When a B-on-Al substitution in Al$_3$InP$_4$ (P$\bar{4}$3m) (an ordered alloy) is calculated with DFT-r2SCAN, the Bader charge on B for defect charge state q = 0 is 0.56 e.